First-principles data

gallium mononitride, beryllium–calcium defect pair (Be_Ga–Ca_Ga), charge -1, spin 1/2, about C1 symmetry, nucleus: Ga with 4 N at 1.92 to 1.96 Å, 1.96 Å from the atom with the most spin; PBEsol on HSE06 geometries (remark: the sign means little, as η is near 1); e²qQ/h for ⁶⁹Ga -10.9 MHz